DFT results

compound & symmetry & method & result \\
\hline
YSe$_2$S & Cmcm & r2SCAN+rVV10 & electrons per atom (filled shells, Y 4d) 1.9; electrons per atom (filled shells, Se 4p) 4.1; band centre from the Fermi level (filled shells, Se 4p) -3.40 eV; electrons per atom (filled shells, S 3p) 4.7; band centre from the Fermi level (filled shells, S 3p) -2.96 eV \\
NbAu$_4$Zn$_3$ & P4/mmm & r2SCAN meta-GGA & unscreened plasma energy of free electrons 6.96 eV; least unscreened plasma energy over polarisations 5.33 eV; lowest plasmon 11.46 eV; plasmonic quality −ε1/ε2 at 633 nm 0.45; sunlight absorbed by an opaque piece 28 %; daylight through a 10 nm film 26 % \\
Ni$_4$Pt$_5$ & I4/mmm & r2SCAN meta-GGA & mean Bader charge (Ni) 0.36 e; mean Bader charge (Pt) -0.29 e \\
rocksalt HoPo & - & r2SCAN+rVV10 & mean Bader basin volume (Ho) 19.0 Å³; mean Bader basin volume (Po) 41.8 Å³ \\